DFT results

## amorphous Si2N2O with 1.7 NH2, 3.4 OH and 3.4 NH per nm², after adsorbing 3.4 HCl per nm², 1.18 nm² cell
r²SCAN+rVV10 results
remark: a rebuilt layer, which a real surface needn't reach; one patch of a glass that a learned potential made; the starting surface has a lower form
mean net atomic charge (Bader) before modification, surface Si that gains 2 added Cl neighbors: 3.25 e
mean Bader charge of surface Si bonded to 2 added Cl, after modification: 3.17 e
mean length of the intact back bonds to N, O before the modification (surface Si bonded to 2 Cl of the added atoms): 1.700 Å
mean length of the intact back bonds to N, O after the modification (surface Si bonded to 2 Cl of the added atoms): 1.671 Å

## diamond(100)-(2×1), with one H on each dimer atom, after replacing 11.9 H per nm² by F, 1.01 nm² cell
r²SCAN+rVV10 results
mean net atomic charge (Bader) before modification, surface C that gains 1 added F neighbors: 0.01 e
mean Bader charge of surface C bonded to 1 added F, after modification: 0.62 e
mean d(C–C) of intact back bonds, pre-modification, surface C receiving 1 added F: 1.566 Å
⟨d(C–C)⟩ of the intact back bonds after modification for surface C bonded to 1 of the added F atoms: 1.564 Å

## initially unpassivated GaAs(110) with hydrogen adsorbed to an areal density of 13.3 atoms/nm², surface unit cell of 1.35 nm²
r²SCAN+rVV10 results
remark: a rebuilt layer, which a real surface needn't reach
mean net atomic charge (Bader) before modification, surface As that gains 1 added H neighbors: -0.65 e
mean Bader charge of surface As bonded to 1 added H, after modification: -0.32 e
mean interatomic distance, prior to modification, along the As–Ga back bonds that stay intact, for surface As binding 1 added H: 2.438 Å
mean bond distance from surface As carrying 1 added H to its back-bonded Ga neighbours, intact bonds, after modification: 2.454 Å

## rutile-phase TiO₂(110), fluorinated and restructured, with terminal and bridging F, 2 F having replaced each of 3.5 O per nm², surface unit cell of 1.15 nm²
r²SCAN+rVV10 results
remark: a rebuilt layer, which a real surface needn't reach; sensitive to the slab's thickness
initial mean Bader charge on lifted surface Ti with 2 bonds to added F: 2.39 e
average Bader charge after modification on lifted surface Ti bonded to 2 added F: 2.45 e
mean length of the intact back bonds to F, O before the modification (lifted surface Ti bonded to 2 F of the added atoms): 1.984 Å
mean length of the intact back bonds to F, O after the modification (lifted surface Ti bonded to 2 F of the added atoms): 1.923 Å